formula & system & theory & remark & O–Zn bond length [angstrom] & O–Si bond length to the adsorbate [angstrom] & H-to-acceptor distance in the hydrogen bond received from oxygen [angstrom] \\
\hline
hydroxylated (0001) surface of wurtzite ZnO with 5.6 bridging OH groups per nm² & surface O atom (bonded to Zn, and to Si of the adsorbate; accepting an H bond from O; 0.6 Å above the adsorbate-free surface's top heavy atom) beside reacted SiH2I2 (split into SiH2 (on O) and 2 × I (on Zn)), surface coverage 0.92 nm⁻² & r²SCAN+rVV10 & the slab has an unscreened polarization field; other products may be lower & 1.97 & 1.59 & 1.66 \\